1. monoclinic GaCdAgTe3 in Cm: r²SCAN+rVV10 bulk elastic modulus 46 GPa